r²SCAN+rVV10 gives InGa2Te3 (C2/m) a calculated energy gap of 1.2 eV.
DFT (r2SCAN) predicts that LuZrN2 (P4/nmm) has a density of 9.67 g cm⁻³, an E_hull (compound itself excluded from the hull) of 13 meV per atom, a cohesive energy of the solid of 6.88 eV/atom and an electronic DOS g(EF) of 0.21 per eV per atom.
DFT (r2SCAN) predicts that ZnAl2Ge3Te3 (C2/m) has a G-modulus of 16 GPa and an E of 41 GPa.
hybrid DFT (HSE06) gives Cd2SnGeN4 (I-42m) a calculated energy gap of 0.8 eV.
r²SCAN+U predicts that Mg4V2O9 (Ibam) has a magnetic moment per atom of 0.0 Bohr magnetons per atom.
r²SCAN+rVV10 gives a (101)-oriented Cs2RbAl2AsSe3 surface (P2_12_12_1) an electron affinity Eea calculated with a semilocal XC functional of 0.81 eV and a depth of the valence band maximum below the vacuum level in semilocal DFT of 2.92 eV.
DFT (r2SCAN) predicts that a (103)-oriented Ti3NbTc4 surface (I4/mmm) has a surface energy of 3.0 J/m2.
r²SCAN+rVV10 predicts that NaBeAs (P63/mmc) has a bulk modulus of 49 GPa.
r²SCAN+rVV10 predicts that CdZn2Te3 (Cc) has a density of 5.75 g cm⁻³, an E_hull (compound itself excluded from the hull) of 5 meV per atom and a cohesive energy of the solid of 2.56 eV/atom.
DFT (r2SCAN) gives a (001)-oriented Zr2W7Cu3 surface (P4/mmm) a surface energy of 1.7 J/m2.
DFT (r2SCAN) gives Dy12Ti2Si10O41 (C2/m) a G-modulus of 57 GPa and an E of 150 GPa.
DD-r²SCANH with spin-orbit coupling gives Ca4SnSe4S (C2/m) a calculated energy gap of 2.9 eV.
r²SCAN+rVV10 predicts that rock-salt SnAs (Fm-3m) has a V/N of 23 Å³/atom.
HSEsol predicts that CsPb26Se26F (Fm-3m) has a magnetic moment per atom of 0.0 Bohr magnetons per atom.
r²SCAN+rVV10 gives EuMgHg10Se4S8 (P1) (remark: the magnetic order is undecided) a maximum local moment m_max of 6.69 Bohr magnetons, a magnetization of 0.13 T and a lowest energy among non-FM spin configurations, referenced to FM of 0.0 meV per magnetic atom.
PBEsol against the same mixture relaxed again predicts that Ti5Ta3N8 (Im-3m) (compare: mixture) has a ΔE vs. competing-phase mixture (PBEsol) of 78 meV per atom.
hybrid DFT (HSE06) predicts that La6Sc4Ga3Al2BO24 (I-42d) has a calculated Eg (direct) of 4.68 eV, a calculated SOC-corrected band gap of 4.68 eV, a density of 5.43 g cm⁻³ and an E_hull (compound itself excluded from the hull) of 48 meV per atom.
HSE06, as a correction to r²SCAN gives a (0001)-oriented AlSn3I5Cl4 surface (P-3) (remark: about 1.7 eV less on a face of like energy) a HSE06 ionization potential of 8.25 eV and an EA (HSE06) of 5.51 eV.
r²SCAN+rVV10 predicts that the (0001) facet of pure-silica chabazite (SiO2) (R-3m) has a surface energy of 0.7 J/m2. Experiment gives SiO2 (phase not stated) a mean surface energy of 0.287 J/m² (surface free energy in vacuo).
DFT (r2SCAN) gives GaIr2O6 (P42/mnm) (no spin) a V/N of 10 Å³/atom.
r²SCAN+rVV10 predicts that Ge3Se5F2 (P-1) has a G-modulus of 9 GPa and an E of 23 GPa.
DFT-PBEsol predicts that Zr7RhInSn (P4/mmm) has a V/N of 21 Å³/atom.
DFT (r2SCAN) predicts that ZrV26 (Im-3m) has a magnetic moment per atom of 0.0 Bohr magnetons per atom.
r²SCAN+rVV10 predicts that CuHgBeAlTe4 (I-4) has a V/N of 27 Å³/atom.